With PET-MAD-S 1.6 (machine-learned potential), we obtain for cubic BiCl6CsRbTl (space group F-43m) a lowest optical-branch frequency at the BZ center (negative for an imaginary mode) of -61.47 cm⁻¹. Calculations on zinc-blende InN (-1.5% (001) biaxial strain) with LDA yield a lowest optical-branch frequency at the BZ center (negative for an imaginary mode) of 470.6 cm⁻¹. With MEAM (force field), we obtain for NTi (+3% [001]/[110] shear strain) a lowest optical-branch frequency at the BZ center (negative for an imaginary mode) of 542.5 cm⁻¹. With PBE, we obtain for tetragonal O6PbSr2Ti (space group P4/mmm) a lowest optical-branch frequency at the BZ center (negative for an imaginary mode) of -279.1 cm⁻¹. With PET-MAD-S 1.6 (machine-learned potential), we obtain for half-Heusler BiPdY (space group F-43m) (uniaxial [110] strain of +3%) a lowest optical-branch frequency at the BZ center (negative for an imaginary mode) of 115.9 cm⁻¹. With PET-OMat-S (machine-learned potential), we obtain for trigonal AgBrClHg (space group P3m1) a lowest optical-branch frequency at the BZ center (negative for an imaginary mode) of 10.17 cm⁻¹. Calculations on a 2D slab of F4Pb with r2SCAN+SOC yield a lowest optical-branch frequency at the BZ center (negative for an imaginary mode) of 88.18 cm⁻¹. With PET-OMat-S (machine-learned potential), we obtain for trigonal CN3NbW3 (space group P3m1) a lowest optical-branch frequency at the BZ center (negative for an imaginary mode) of 70.97 cm⁻¹. Calculations on tausonite (O3SrTi) (+3% (001) biaxial strain) with PET-OMat-S (machine-learned potential) yield a lowest optical-branch frequency at the BZ center (negative for an imaginary mode) of -260.9 cm⁻¹. Calculations on monoclinic Si8VW3 (space group C2/m) with PET-OMat-S (machine-learned potential) yield a lowest optical-branch frequency at the BZ center (negative for an imaginary mode) of 141.8 cm⁻¹. Calculations on orthorhombic HfNb3O8 (space group C222) with PET-OMat-S (machine-learned potential) yield a lowest optical-branch frequency at the BZ center (negative for an imaginary mode) of -241.0 cm⁻¹. With GFN1-xTB (tight binding), we obtain for tetragonal ordered Sn0.0625Ge0.0625Si0.875 (space group P-4m2) a lowest optical-branch frequency at the BZ center (negative for an imaginary mode) of 70.42 cm⁻¹.